r2SCAN+rVV10 predicts that tetragonal CdK2CsI5 (I4/mcm) has an enthalpy of formation of -1.39 eV per atom.

r2SCAN+U gives trigonal HfFe2Ba3O9 (P-3m1) an enthalpy of formation of -2.67 eV per atom.

r2SCAN gives orthorhombic Pt2NiMo (Pmmn) an enthalpy of formation of -0.28 eV per atom.

r2SCAN gives La6Rh2N (P21/c) an enthalpy of formation of -0.74 eV per atom.

r2SCAN predicts that triclinic AmNaP2S6 (P-1) has an enthalpy of formation of -0.98 eV per atom.

r2SCAN+rVV10 gives orthorhombic C10H14N4O4S (Fdd2) an enthalpy of formation of -0.37 eV per atom.

r2SCAN gives rhombohedral TiMnS3 (R-3) an enthalpy of formation of -1.31 eV per atom.

r2SCAN gives rhombohedral Al2PtLi2 (R-3m) an enthalpy of formation of -0.74 eV per atom.